HSE06 gives MgSn5Te6 [C2/m, No. 12] a theoretical E_g (direct) of 0.614 eV.
revPBE0 gives As4BaO16SrZr2 [C2/m, No. 12] a theoretical E_g (direct) of 6.321 eV.
r²SCAN50 gives Cd6SeTe5 [P3m1, No. 156] a theoretical E_g (direct) of 3.533 eV.
PBEsol predicts that La2O6SnSr [R3, No. 146] (under biaxial strain of +2% in the (0001) plane, other dimensions fixed) has a theoretical E_g (direct) of 3.438 eV.
PBEsol gives GeS4Zn3 [Pmm2, No. 25] a theoretical E_g (direct) of 1.663 eV.
M05 gives KZnSbBr2Cl4 [C2] a theoretical E_g (direct) of 5.057 eV.
PBEsol0 gives Au2MgS4Sn [I-42m, No. 121] a theoretical E_g (direct) of 1.133 eV.
HSE06 predicts that AgBa2CuF2Te2 [P-4m2, No. 115] has a theoretical E_g (direct) of 2.426 eV and a hole effective mass (harmonic mean over directions) of 0.531 m₀.
DD-RSH-CAM predicts that C10H8N2O2Te [P-1, No. 2] has a theoretical E_g (direct) of 4.020 eV.
SCAN predicts that GeO8Si3 [P2/m, No. 10] has a theoretical E_g (direct) of 4.701 eV.
GW (G0W0@r²SCAN) gives GeSi [P-3m1, No. 164] a theoretical E_g (direct) of 1.452 eV.
PBEsol+D3(BJ) gives AgBSe2 [I-42d] a theoretical E_g (direct) of 1.507 eV.
DD-RSH-CAM gives CdSc2SnO6 [R3] (on the lattice of MgSc2SnO6) a theoretical E_g (direct) of 5.716 eV.
HSE06 gives CsHgN3O6 [R3, No. 146] a theoretical E_g (direct) of 3.544 eV.
r2SCAN gives Hg2Cd3Te5 [R3m] (+2% biaxial strain in the (11-20) plane) (remark: doubtful: the gap is so narrow that the bands may be crossed or inverted) a theoretical E_g (direct) of 0.140 eV.
HSE06 gives a sheet of USbAsO6 a theoretical E_g (direct) of 3.799 eV.
HSE06 gives O6Sr2VY [P21/c, No. 14] (pressure: 8 GPa) a theoretical E_g (direct) of 3.207 eV.
HSE06 gives Pb5S2SeTe2 [I4mm, No. 107] (under biaxial strain of +1% in the (110) plane) a theoretical E_g (direct) of 1.110 eV.
r2SCAN predicts that CdPbSnTe3 [P3m1, No. 156] (under biaxial strain of +3.6% in the (0001) plane) has a theoretical E_g (direct) of 0.723 eV.
HSE06 gives ramsdellite O2Ti [Pnma, No. 62] (+2.4% [001] uniaxial strain) a theoretical E_g (direct) of 4.267 eV, a strain energy E_s of 1.618 meV atom⁻¹ and a uniaxial stress σ (positive in tension) of 1.876 GPa. When unstrained O2Ti (anatase, I41/amd) is measured, the smallest direct gap is 3.5 eV.
DD-r²SCANH gives ScZrTaO6 [P-31c] (on the lattice of ScTiTaO6) a theoretical E_g (direct) of 5.976 eV.
PBEsol gives Bi2ClS4Tl [C2/m, No. 12] (pressure: 1.5 GPa) a theoretical E_g (direct) of 1.156 eV.
HSE06 predicts that La2O6ScY [P-6m2, No. 187] has a theoretical E_g (direct) of 3.030 eV.
DD-PBE0 gives C5H4O3 [P21/c, No. 14] a theoretical E_g (direct) of 6.574 eV.
GLLB-SC predicts that C6Al2Cl10N2S4 [P-1] (at 1.5 GPa) has a theoretical E_g (direct) of 1.460 eV.
RS-DDH gives AgCdCsSe2 [I-4m2, No. 119] (keeping the CsAgCdTe2 lattice) a theoretical E_g (direct) of 1.595 eV and a median optical transition energy of 5.817 eV.
r²SCAN+D3(BJ) gives C6H14N4O4S2 [P-1] a theoretical E_g (direct) of 2.724 eV.
evGW@r²SCAN gives Cd3SSe5Zn3 [P3m1, No. 156] a theoretical E_g (direct) of 2.023 eV.
evGW0@r²SCAN gives Ca3HfO7Zr [I4mm, No. 107] a theoretical E_g (direct) of 5.632 eV.
rev-vdW-DF2 predicts that BrOSb [P4/nmm, No. 129] has a theoretical E_g (direct) of 1.914 eV.
LDA gives ZnTe [P-3m1] a theoretical E_g (direct) of 0.715 eV. As measured, ZnTe (F-43m) has a band gap of 2.28 eV (298 K).
HSE06 gives InN [F-43m, No. 216] (+4.5% shear, axes [110] and [001]) a theoretical E_g (direct) of 0.428 eV, a strain energy E_s of 9.637 meV atom⁻¹ and a stress in shear of 4.298 GPa. As measured, unstrained InN (zincblende, F-43m) has a band gap of 0.61 eV (direct).